When CaZr₄P₅ (R3̄m) is calculated with r2SCAN, from the optical spectrum, the conduction-electron plasma energy is 3.65 eV.

When NaMg₂Bi₂ (C2/m) (wavelength: 633, thickness: 10) is calculated with r2SCAN+rVV10, from the optical spectrum, the conduction-electron plasma energy is 4.08 eV.

We ran r2SCAN, from the optical spectrum on cubic SrMoO3 (Pm-3m) and found that its conduction-electron plasma energy is 3.36 eV.

When HgIn (Pm3̄m) (wavelength: 633, thickness: 10) is calculated with PBEsol, from the optical spectrum, the conduction-electron plasma energy is 9.94 eV.

We ran r2SCAN, from the optical spectrum on KBaSr2Bi4O12 (P1) and found that its conduction-electron plasma energy is 2.18 eV.

We ran r2SCAN, from the optical spectrum on NaTlBi₄ (Pmmm) and found that its conduction-electron plasma energy is 6.20 eV.

When MgPdSn (F4̄3m) is calculated with r2SCAN, from the optical spectrum, the conduction-electron plasma energy is 7.58 eV.

We ran r2SCAN, from the optical spectrum on Mg₄Ag₃ (I4/mmm) and found that its conduction-electron plasma energy is 7.73 eV.

We ran r2SCAN+rVV10, from the optical spectrum on Y4ZrN5 (I4/m) and found that its conduction-electron plasma energy is 4.06 eV.

When La₄BiTe₃ (Pm3̄m) is calculated with r2SCAN, from the optical spectrum, the conduction-electron plasma energy is 4.12 eV.

We ran r2SCAN, from the optical spectrum on BaSF (P4/nmm) and found that its conduction-electron plasma energy is 4.49 eV.

We ran r2SCAN, from the optical spectrum on Ca₃Sc₄O₈ (R3̄m) and found that its conduction-electron plasma energy is 3.60 eV.

When TiMoRe₂ (Fm3̄m) (wavelength: 633, thickness: 10) is calculated with PBEsol, from the optical spectrum, the conduction-electron plasma energy is 4.22 eV.

We ran r2SCAN, from the optical spectrum on Mg₂Ga₄Sn (I4/mmm) and found that its conduction-electron plasma energy is 4.94 eV.

When In₄SbTe₃ (Pm3̄m) is calculated with r2SCAN, from the optical spectrum, the conduction-electron plasma energy is 6.12 eV.

When Zn₂Al₇Zr₂₁N₃₃ (Cm) (wavelength: 555, thickness: 200) is calculated with r2SCAN, from the optical spectrum, the conduction-electron plasma energy is 2.80 eV.